Simulation summary

| compound | case | functional | remark | conduction band minimum of the slab's upper half relative to vacuum [eV] |
|---|---|---|---|---|
| a rearranged form of amorphous Si3N4 with NH2 and NH, after replacing 0.9 NH2 per nm² by Br | 1.16 nm² cell | r2SCAN+rVV10 | one patch of a glass that a learned potential made; the starting surface has a lower form | -1.00 |